Li16TaNbP8O (R3), V_Li^0 defect (site 3 of 8), 27-atom cell by GGA-PBEsol => max. displacement of host atoms 0.391 Å
ordered W0.25Mo0.75N (P-6m2), B_i^0 defect, 32-atom cell by GGA-PBEsol => max. displacement of host atoms 0.171 Å
La4MgOS6 (P63mc), neutral Mg-on-La antisite (10-fold site), 24-atom cell by GGA-PBE => max. displacement of host atoms 0.311 Å
Ga2CS (R3m), V_Ga^0 defect (4-fold site), 28-atom cell by DFT-LDA => max. displacement of host atoms 0.325 Å
thallium arsenic selenide (Tl3AsSe3) (R3m), As_i^0 defect, 28-atom cell by r²SCAN => max. displacement of host atoms 1.218 Å
2H-molybdenum(IV) telluride, Te_i^0 defect, 24-atom cell by r2SCAN+rVV10 (remark: doubtful: the cells may differ in a second way, such as a distortion that only some of them made, so their differences needn't come from the stated change) => max. displacement of host atoms 2.366 Å
MgZn2Te3 (P3m1), neutral O interstitial, 24-atom cell by GGA-PBEsol => max. displacement of host atoms 1.479 Å
wurtzite GaN (P63mc), neutral N interstitial, 36-atom cell by GGA-PBEsol => max. displacement of host atoms 0.762 Å